Computed values

compound, case, theory, remark, result
gaseous AuMe(PMe3), name: methyl(trimethylphosphine)gold, ωB97M-V//ωB97X-D3(BJ), -, cation relaxation energy (E_relaxed − E_neutral geometry) -0.33 eV
ScF3(100) slab at its fivefold-coordinated site, "reaction Sc* + F* + HCl(g) → ScCl* + HF(g) at a top Sc atom (originally bonded to 5 F), A = 1.62 nm² per surface cell", rev-vdW-DF2//r2SCAN+rVV10, not checked against measurements, energy change on ligand uptake 0.13 eV